DFT results

According to PBE+D3(BJ), an atomically thin sheet of Td-tungsten ditelluride (1L) has a mean nearest-neighbour distance of 2.743 Å, a vertical distance between the top and bottom atoms of 4.187 Å, a unit cell dimension a of 3.443 Å and a length of lattice vector b of 6.256 Å. According to GGA-PBEsol, the (0001) alpha-quartz germania surface (9.5 Å thick layer) has a mean nearest-neighbour distance of 1.743 Å, a z<sub>max</sub> − z<sub>min</sub> of the slab's atomic positions of 7.099 Å and a minimum nearest-neighbour distance of 1.735 Å. According to GGA-PBEsol, the (010) AlIn<sub>2</sub>PSb<sub>2</sub> surface [Imm2] (8.8 Å thick layer) has a mean nearest-neighbour distance of 2.612 Å, a z<sub>max</sub> − z<sub>min</sub> of the slab's atomic positions of 7.392 Å and a minimum nearest-neighbour distance of 2.453 Å. At the r²SCAN level, the (11-20) surface of Al3PAs2 [P3m1] (4.0 Å film) shows a mean nearest-neighbour distance of 2.339 Å, a z<sub>max</sub> − z<sub>min</sub> of the slab's atomic positions of 2.485 Å and a minimum nearest-neighbour distance of 2.284 Å. At the rev-vdW-DF2 level, an atomically thin sheet of Sn<sub>2</sub>PbBaF<sub>8</sub> [C2/m] (2L) shows a mean nearest-neighbour distance of 2.278 Å, a vertical distance between the top and bottom atoms of 13.19 Å and an average interlayer distance d of 6.941 Å. According to r²SCAN, the (100) GeZrO<sub>4</sub> surface [Cmmm] (6.5 Å thick layer) has a mean nearest-neighbour distance of 1.885 Å, a z<sub>max</sub> − z<sub>min</sub> of the slab's atomic positions of 6.306 Å and a minimum nearest-neighbour distance of 1.754 Å. At the GGA-PBEsol level, the (110) surface of rock-salt TlBr [Fm-3m] (9.3 Å film) shows a mean nearest-neighbour distance of 3.093 Å, a z<sub>max</sub> − z<sub>min</sub> of the slab's atomic positions of 7.012 Å and a minimum nearest-neighbour distance of 3.081 Å. At the GGA-PBE level, the (111) face of potassium hexachloropalladate(IV) [Fm-3m] (11.5 Å thick layer) shows a mean nearest-neighbour distance of 2.577 Å, a z<sub>max</sub> − z<sub>min</sub> of the slab's atomic positions of 8.488 Å and a minimum nearest-neighbour distance of 2.343 Å. At the GGA-PBEsol level, the (010) Au<sub>2</sub>Ag surface [Immm] (4.1 Å thick layer) shows a mean nearest-neighbour distance of 2.816 Å, a z<sub>max</sub> − z<sub>min</sub> of the slab's atomic positions of 2.113 Å and a minimum nearest-neighbour distance of 2.803 Å. At the PBE+D3(BJ) level, an atomically thin sheet of MoWSSe<sub>3</sub> [Pmn2<sub>1</sub>] (4L) shows a mean nearest-neighbour distance of 2.468 Å, a vertical distance between the top and bottom atoms of 22.41 Å and an average interlayer distance d of 6.335 Å. According to GGA-PBEsol, the (11-20) Al<sub>4</sub>TiLa surface [P6/mmm] (6.7 Å thick layer) has a mean nearest-neighbour distance of 2.738 Å, a z<sub>max</sub> − z<sub>min</sub> of the slab's atomic positions of 4.636 Å and a minimum nearest-neighbour distance of 2.584 Å. At the GGA-PBE level, a film, in (110) orientation, of boron phosphide (approx. thickness 10 Å, Sb instead of the outermost P) shows a mean nearest-neighbour distance of 1.964 Å, a vertical distance between the top and bottom atoms of 9.226 Å and a distance from a substituent to the closest unsubstituted atom of the slab of 2.179 Å. According to GGA-PBEsol, the (100) TiZrSr<sub>2</sub>O<sub>6</sub> surface [I4/m] (5.6 Å thick layer) has a mean nearest-neighbour distance of 2.003 Å, a z<sub>max</sub> − z<sub>min</sub> of the slab's atomic positions of 4.776 Å and a minimum nearest-neighbour distance of 1.764 Å. At the GGA-PBE level, the (11-20) surface of TiWC [P3m1] (7.5 Å film) shows a mean nearest-neighbour distance of 2.067 Å, a z<sub>max</sub> − z<sub>min</sub> of the slab's atomic positions of 6.026 Å and a minimum nearest-neighbour distance of 2.009 Å. According to GGA-PBEsol, the (11-20) CdPbSSe surface [R3m] (6.3 Å thick layer) has a mean nearest-neighbour distance of 2.594 Å, a z<sub>max</sub> − z<sub>min</sub> of the slab's atomic positions of 4.588 Å and a minimum nearest-neighbour distance of 2.470 Å. At the PBE+D3(BJ) level, an atomically thin sheet of SnTa<sub>2</sub>Se<sub>6</sub> [C2/m] (1L) shows a mean nearest-neighbour distance of 2.640 Å, a vertical distance between the top and bottom atoms of 4.087 Å, a unit cell dimension a of 3.338 Å and a length of lattice vector b of 21.00 Å.